Simulation summary

With r2SCAN with a full core hole, we obtain for an O atom (neighbours In at 2.09 Å (which has 5 O), In at 2.10 Å (5 O), In at 2.14 Å (5 O); 2.63 Å from the defect) at an O vacancy (charge +2; the missing O was bonded to 2 In and 2 Zn; nearest metals Zn at 2.2 Å, In at 2.4 Å, In at 2.4 Å, Ga at 3.0 Å and Zn at 3.5 Å) in InGaZnO4 with an amorphous structure (spectrum broadened by 1 eV, photon energies calibrated using the experimental ZnO peak) (remark: such values missed their lab check; a learned potential made the glass; includes a lasting rearrangement of the glass) an onset of the O K-edge absorption (where the cross-section reaches 0.25 Mb) of 531.01 eV, a centroid of the O K-edge absorption (over 528 to 548 eV) of 538.34 eV, a peak energy of the O K-edge absorption (1st of 4 peaks) of 532.2 eV, a peak energy of the O K-edge absorption (2nd of 4 peaks) of 536.4 eV, a peak energy of the O K-edge absorption (3rd of 4 peaks) of 538.5 eV and a peak energy of the O K-edge absorption (4th of 4 peaks) of 546.9 eV.